First-principles data

Task: estimate the r2SCAN meta-GGA result for the (100) face of BaSnNb2O8 (C2/m, no. 12) (slab thickness = 9.0 Å).
Answer: surface energy 1.66 J/m²

Q: What does SevenNet-0 (machine-learned potential) give for Au5Cu3Ni (Fmm2, no. 42)?
A: The formation energy is 0.02 eV per atom.

Task: estimate the DFT (PBEsol) result for SrRuFeGe2 (I-4m2).
Answer: volume 18.0 Å³ per atom

Q: What does rVV10 give for Sb2STe2 (R-3m, no. 166) (remark: without LO-TO splitting)?
A: The highest zone-center phonon frequency is 184 cm⁻¹.

Q: What does r2SCAN meta-GGA give for Al substituting for Zn (site 4 of 5) in ZnO (P3m1) (1 in 15)?
A: The substitution energy is -2.71 eV.

Task: estimate the rVV10 result for the point defect Ru_Zr in ZrSe3 (P21/m, no. 11) (1 in every 8 substituted) (remark: doubtful: the average over energy may be far from the value at the Fermi level itself, and can even change the other way).
Answer: density of states within about 0.4 eV of the Fermi level 0.188 states/eV per atom

Task: estimate the r2SCAN meta-GGA result for a neutral Al-on-B antisite (site 2 of 2) in AlB4N5 (Imm2) (50-atom cell, from the pure elements) (remark: doubtful: the cell isn't fully relaxed).
Answer: formation energy 1.03 eV

Task: estimate the r2SCAN meta-GGA result for the point defect Al_Co (site 3 of 3) in Co3Pt2Pd2Ni (P-4m2, no. 115) (1 in every 12 substituted).
Answer: substitution energy -2.11 eV

Task: estimate the r2SCAN+D3(BJ) result for the point defect Cl_Se in Hf2TaS4Se2 (P-1, no. 2) (1 in every 8 substituted).
Answer: substitution energy -0.93 eV

Q: What does HISS give for Cl substituting for Se (site 3 of 7) in Ga8TeSe7 (P1) (1 in 14)?
A: The calculated widest gap near the Fermi level is 0.419 eV and the calculated gap between filled and empty levels is 0.000 eV.

Task: estimate the DFT (PBEsol) result for the (100) surface of Ir3Pt (I4/mmm) (5.8 Å film).
Answer: work function 5.60 eV

Q: What does HISS give for a 2D sheet of ZrTiSnS6?
A: The ionization potential is 7.42 eV.